We ran rev-vdW-DF2 on Ru(EtCp)(dmpd) adsorbed on Ru(0001) precovered with 3.8 NH per nm² (1.59 nm² cell, dmpd: 2,4-dimethylpentadienyl) and found that its nearest surface Ru distance from adsorbate C is 2.36 Å, its nearest surface Ru distance from adsorbate H is 1.94 Å, its longest ruthenium-carbon bond length in the adsorbate is 2.28 Å, its maximum C–C bond distance in the adsorbate is 1.53 Å and its intra-adsorbate C–H bond length is 1.15 Å.